First-principles data

We ran r²SCAN on RbH$_{2}$PO$_{2}$ in No. 62 and found that its average vibrational frequency of the rubidium atoms is 79 cm^-1, its average vibrational frequency of the hydrogen atoms is 1347 cm^-1, its average vibrational frequency of the phosphorus atoms is 475 cm^-1 and its average vibrational frequency of the oxygen atoms is 416 cm^-1. When RuAsP in No. 10 (at 600 K) is calculated with r²SCAN, the frequency ω at which the normalized cumulative κ$_{L}$ of 100 nm grains reaches 50% is 134 cm^-1 and the frequency ω at which the normalized cumulative κ$_{L}$ of 100 nm grains reaches 90% is 249 cm^-1.